Ni2Si [Pnma], F bound to the Ni vacancy, lowest-energy Ni site, F coordinated to 1 Si / r2SCAN meta-GGA (remark: not checked against measurements) / binding energy E_b between the vacancy and the F interstitial (zero-point vibrations omitted, positive if binding is favourable) 1.96 eV / ZPE-corrected binding energy of interstitial fluorine to the vacancy (positive for attraction) 1.96 eV
B2H6 on clean Ni(111), coverage 1.20 × 10¹⁴ cm⁻², molecular state / rev-vdW-DF2 (remark: the same calculation in r2SCAN+rVV10 missed its lab check; at best metastable, as a reacted form is lower in r2SCAN+rVV10) / adsorption energy E_ads (negative = exothermic) -0.89 eV
bulk GaAs (F-43m) in which 1.56% of the arsenic sites are occupied by germanium (impurity density 3.4×10²⁰ cm⁻³), neutral dopants arranged periodically, fixed undoped r2SCAN cell, without spin-orbit interaction / TASK on r2SCAN geometries (remark: the same calculation in HSE06 missed its lab check) / BM shift (undoped host, RBA, same hole density p) 0.284 eV / optical effective mass m*_opt (undoped host, rigid bands, same hole concentration) 0.385 m_0 / rigid-band unscreened plasma energy of the pristine host at equal hole density 1.11 eV
SbMe3 adsorbed on bare Cu(111), coverage 1.14 × 10¹⁴ cm⁻², molecular state / r2SCAN+rVV10 (remark: this method missed its lab check) / adsorption energy E_ads (negative = exothermic) -1.54 eV
gas-phase dissociative ionization e⁻ + Ir(MeCp)(C4H6) → Ir(MeCp) + 1,3-C4H6⁺ + 2 e⁻, ligand: butadiene / ωB97M-V//ωB97X-D3(BJ) (remark: not checked against measurements) / 0 K thermochemical threshold energy 13.48 eV
clean TiN(100) versus amorphous SiO2 with a surface OH density of 4.1 per nm², initial uptake of MoOF4 after the inhibitor butanethiol (100 Pa; a layer with a one-molecule gap in each cell wherever it stays), P_prec = 10 Pa / transition-state theory on r2SCAN+rVV10 (no better than guessing on published processes) (remark: this method missed its lab check on sticking probabilities; first steps on ideal surfaces, not a film's selectivity; one patch of a glass that a learned potential made; the slab has a lower form; this approach missed its lab check on selectivity; uptake on TiN(100) is rough) / base-10 logarithm of the TiN(100)-to-SiO2 uptake rate ratio at 250 °C 0.0
CH3O(ads) → CH3(ads) + O(ads) on Si-terminated TaSi2(10-12) / harmonic transition-state theory on r2SCAN+rVV10//rev-vdW-DF2 (remark: the same calculation in rev-vdW-DF2 missed its lab check on barriers; a structure isn't fully relaxed; the surface itself rearranges) / log10 k_fwd (s⁻¹) at 200 °C 0.0 / log10 k_fwd (s⁻¹) at 300 °C 2.4 / log10 k_fwd (s⁻¹) at 400 °C 4.1
*Mo(NH3)Cl → *MoCl + *NH3 on β-Mo2N(001) (Mo/N-terminated) / harmonic transition-state theory on optB88-vdW//rev-vdW-DF2 (remark: the same calculation in rev-vdW-DF2 missed its lab check on barriers) / log10 k_fwd (s⁻¹) at 200 °C 4.0 / log10 k_fwd (s⁻¹) at 300 °C 5.6 / log10 k_fwd (s⁻¹) at 400 °C 6.6
an adatom of S on free-standing monolayer SnS (puckered) / dielectric-dependent range-separated hybrid r2SCAN (remark: one charge is never the lowest in HSE06 (negative U); an unsure charge correction; such values missed their lab check) / E(+2/+1) - E_VBM 0.56 eV / E_CBM - E(+2/+1) 2.52 eV / vacuum-referenced (+2/+1) charge transition level -5.11 eV
[Al(CHO2)(H2O)5]2+ in water, octahedral, singlet, ligand bound by 1 carboxyl O; ligand, in any protonation state: formate / ωB97M-V/SMD//B3LYP-D4 with no outer waters / Wiberg index of the aluminum–carboxyl oxygen bond 0.45 / lowest Al–OH2 Wiberg bond index 0.36 / largest Al–water Wiberg bond order 0.39
gas-phase ligand exchange between NbCl5 and Al(N(CH3)2)3 to form Nb(N(CH3)2)Cl4 and Al(N(CH3)2)2Cl / ωB97X-D3(BJ) / change in entropy from reactants to products at 298 K and 1 bar 32.5 J/(mol K) / zero-point energy difference (products minus reactants) 1.0 kJ mol⁻¹
SiH(CH3)3 + SiH2 → CH3SiH2SiH(CH3)CH3 (insertion, gas phase) / ωB97X-D3(BJ) / Si–C distance in the product (broken bond) 3.49 Å / BO_Mayer(Si–C) of the broken bond in the product 0.00 / Si-Si distance (new bond in the product) 2.33 Å / Si-Si Mayer bond order (new bond in the product) 0.93 / interatomic distance R(Si-C) of the newly created bond in the product 1.88 Å / Si–C Mayer bond order in the product (new bond) 1.11
a free-standing (0001) film of 8 cation layers cut from α (corundum, R-3c) Al2O3, indexed on a 4.8 × 4.8 × 13.0 Å cell, with 2 H2O taken up on each face per 20 Å² cell / r2SCAN+rVV10 (remark: not checked against measurements) / E_rel (refs. bulk R-3c α phase and free H2O, 0 K) -35.9 meV per cation
In-Ga-Zn oxide (amorphous, 3:1:2 metal atomic ratio), Ga atom (bonded to 4 O; 3.46 Å from the defect) at interstitial H (charge -1; as H on metal; nearest metals In at 1.8 Å, In at 2.1 Å, Zn at 2.6 Å, Ga at 3.1 Å and In at 3.2 Å) / r2SCAN meta-GGA (remark: such values missed their lab check; a learned potential made the glass; usually not the lowest form at this charge) / gallium-71 quadrupolar coupling C_Q 7.8 MHz / EFG asymmetry parameter η 0.68
gas-phase reaction Ga(nacnac) → Ga + nacnac, nacnac: N,N'-dimethyl-2,4-pentanediiminato / PBE0-D3(BJ) / initial-state Ga-N bond length for the ligand that is lost 2.043 Å / total bond order to the leaving ligand (Wiberg-Mayer analysis) 1.29 / net Bader charge on the leaving group in the reactant -0.59 e / electronic bond dissociation energy without fragment relaxation 440 kJ mol⁻¹
Hf0.5Zr0.5O2 (polar orthorhombic Pca2₁) doped with Y on 6.25% of the cation sublattice and charge-balanced by vacancies on 1.56% of O sites, (001) thin film, -1% epitaxial strain, one Hf15Zr15Y2O63 SQS supercell, lowest unconstrained path found for ferroelectric switching of 32 f.u. / r2SCAN meta-GGA (remark: not checked against measurements) / ΔE_sw (switching barrier) 31.5 meV per formula unit
In-Ga-Zn oxide (amorphous, 3:1:1 metal atomic ratio), O atom (bonded to 3 In and 1 Zn; 3.42 Å from the defect) at an O vacancy holding two H (charge 0; as two H on metals; the missing O was bonded to 2 In and 2 Zn; nearest metals Zn at 1.9 Å, In at 2.2 Å, Zn at 2.5 Å, In at 2.5 Å and Zn at 3.0 Å) / r2SCAN meta-GGA (remark: such values missed their lab check; a learned potential made the glass) / ¹⁷O quadrupolar coupling constant C_Q 1.69 MHz / EFG asymmetry parameter η 0.46
a-InGaZnO4 (cooling rate 270 K/ps), Zn atom (bonded to 4 O at 1.92 to 2.12 Å), pristine structure from quench run 5 / r2SCAN with semicore states (remark: such values missed their lab check; a learned potential made the glass) / ⁶⁷Zn quadrupole coupling constant (C_Q) 26.2 MHz
O elimination from cyclo[C(CH2CH3)(O)CHCHCHCH]* to give (EtCp)* + O* on Rh(211) / rev-vdW-DF2 / length of the breaking C-O bond in the transition state 1.93 Å / imaginary frequency of the transition state (magnitude, rigid slab) 302 cm-1 / net Bader charge of the adsorbate at the transition state -0.67 e / E_ZPE(TS) − E_ZPE(IS) -0.04 eV
clean Si(001)-(2×1) surface with rebonded SB step edges, reaction C2H2(g) → C2H2* (addition to dangling bonds; one C atom bonds to each site) at the two atoms of the upper terrace's last dimer (bare Si and bare Si), surface supercell of 4.73 nm² / r2SCAN+rVV10 (remark: this method missed its lab check on barriers; no saddle was found; the barrier from the intact adsorbed state is unknown; the steps were kept buckled, though a level form with spins is lower in some methods) / energy barrier measured from the start of the path 0.00 eV
cerium-doped Hf0.5Zr0.5O2, monoclinic P21/c polymorph, 3.12% cation-site doping, zero stress, one Zr16Hf15CeO64 special quasirandom structure (SQS) / HSE06 hybrid DFT (remark: not checked against measurements) / shortest pseudocubic lattice parameter 5.153 Å / intermediate axis length of the pseudocubic unit cell 5.194 Å / max(a_pc, b_pc, c_pc) 5.327 Å
amorphous ternary oxide containing indium and gallium in a mole ratio of 3 to 1, In atom (with a share of the trapped electrons; neighbours O at 2.08, 2.11, 2.29 and 2.32 Å; nearest metal In at 2.84 Å; 2.73 Å from the defect) at interstitial H (charge -1; as a hydroxyl; nearest metals In at 2.6 Å, In at 2.6 Å, In at 2.7 Å, Ga at 2.8 Å and Ga at 2.9 Å) / r2SCAN meta-GGA (remark: a learned potential made the glass; it may ionize in a larger cell; metals trap two of the electrons, and in HSE06 such forms are almost never as stable as charge +1) / change in s-orbital occupation in the atomic sphere relative to the same atom in the defect-free structure 0.08
sublimation 1/2 Ti2(C6H12O2)2(dmae)4(s) → TiC14H32N2O4(g) (C6H12O2 has SMILES CC(C)([O-])C(C)(C)[O-]), molecular crystal in the P-1 structure, primitive cell of 1 formula unit / PBE0-D4//rev-vdW-DF2 (remark: the same calculation in rev-vdW-DF2 missed its lab check on differences between like compounds) / static sublimation energy without vibrational contributions 99.4 kJ mol⁻¹ / ΔH_sub(298 K) estimated as ΔE_static − 2RT 94.5 kJ mol⁻¹
CCCC* dissociation to 2 C2* on the Ni/Si termination of NiSi(111) / RPBE//rev-vdW-DF2 (remark: the saddle has no imaginary mode on a rigid slab) / activation energy (E_a) relative to the adsorbed reactant state 1.56 eV
h-BN, Ru_B / DD-RSH-CAM / shortest Ru–N separation, defect charge -1 1.97 Å / off-centre displacement of the Ru atom at charge -1 1.30 Å / shortest Ru–N separation, defect charge -2 1.98 Å / off-centre displacement of the Ru atom at charge -2 1.06 Å / shortest Ru–N separation, defect charge -3 2.02 Å / off-centre displacement of the Ru atom at charge -3 0.99 Å
amorphous ternary oxide containing gallium and zinc in a mole ratio of 1 to 2, random atom, no defects / r2SCAN ΔSCF (remark: not checked against measurements; a learned potential made the glass) / Ga 2p core-level shift (CLS) averaged over 4 sites and referenced to the mean Ga binding energy in the defect-free film -0.23 eV / Ga 2p chemical shift with respect to the average Ga 2p binding energy in the defect-free film, lowest of 4 sites -0.61 eV / highest Ga 2p core-level shift among 4 sites, relative to the mean Ga 2p binding energy of the defect-free film 0.12 eV / dispersion (1 s.d.) of gallium 2p core-level shifts among 4 sites 0.33 eV / O 1s core-level shift (CLS) averaged over 16 sites and referenced to the mean O binding energy in the defect-free film 0.05 eV / O 1s chemical shift with respect to the average O 1s binding energy in the defect-free film, lowest of 16 sites -0.76 eV
CpH adsorbed on α-cristobalite SiO2(101) with 4.9 single silanols per nm², coverage 0.61 × 10¹⁴ cm⁻², molecular state / r2SCAN+rVV10 (remark: this method missed its lab check) / adsorption energy E_ads (negative = exothermic) -0.55 eV
4H-SiC with a nitrided SiO2 dielectric on its polar faces, model's 3 Si atoms bonded to two N and two O in the amorphous SiO2 in a stack / PBEsol on HSE06 geometries (remark: atoms' shifts narrowly missed their lab check; one small model of the interface; the frozen core made Si's shifts 12% too large in test molecules; includes this model's interface dipole) / mean initial-state Si 2p binding-energy shift (relative to the mean line inside the 4H-SiC) 0.74 eV / lowest initial-state Si 2p binding-energy shift (relative to the mean line inside the 4H-SiC) 0.70 eV / highest initial-state Si 2p binding-energy shift (relative to the mean line inside the 4H-SiC) 0.77 eV
the gas-phase dissociative electron attachment e⁻ + ZrCpCl2 → ZrCl2 + Cp⁻ / r2SCAN-D4//ωB97X-D3(BJ) (remark: not checked against measurements) / 0 K thermochemical threshold energy 2.89 eV
regular Al-O bond near the interface of Al2O3 on cation-terminated In0.5Ga0.5As(001), 1.3 Å into the amorphous Al2O3 from interface 1, the upper cation-terminated (001) face of In0.5Ga0.5As against Al2O3, total charge 0, reaction: among the atoms of Al-O + H2, a step that breaks Ga-O, O-Al, O-Al and H-H and forms Ga-H, In-O and O-H / r2SCAN meta-GGA (remark: one path at one site in one model; the start differs between HSE06 and r2SCAN; not checked against measurements) / reaction energy 0.85 eV
4H-SiC, Ta_i, ground-state structure at each charge state q / DD-r2SCAN (remark: not checked against measurements) / E(+3/+2) - E_VBM 1.13 eV / pressure derivative of the (+3/+2) level position above the valence-band maximum 0 meV/GPa / pressure coefficient of the energy separation from the (+3/+2) level up to the CBM 3 meV/GPa
Au/Au(111), single adatom at an A-type step / transition-state theory on r2SCAN+rVV10 (remark: this method missed its lab check on barriers; only a scale, as the barrier is under 3 kT) / terrace diffusion hop rate per path at 250 °C 6.4e+10 s⁻¹ / terrace diffusion hop rate per path at 400 °C 1.2e+11 s⁻¹